{"compound": "tetragonal ZnAl", "space_group": "I41/amd", "method": "HISS", "density of states within about 0.2 eV of the Fermi level [states/eV per atom]": 0.259, "mean Fermi velocity [10⁵ m/s]": 17.45}
{"compound": "triclinic NbTaSc2O8", "space_group": "P-1", "method": "LAK", "remark": "doubtful: it includes the strain energy of another functional's geometry", "energy of formation [eV/atom]": -3.49}
{"compound": "trigonal RhSrLiF6", "space_group": "P312", "method": "HSE06", "volume [Å³/atom]": 14.0}
{"compound": "tetragonal B2AsN", "space_group": "P-4m2", "method": "MACE-MPA-0 (machine-learned potential)", "remark": "doubtful: it relaxed to a cell whose proportions differ from the given one's by over 8%", "lowest optical phonon at the zone centre (negative if imaginary) [cm⁻¹]": 313.4}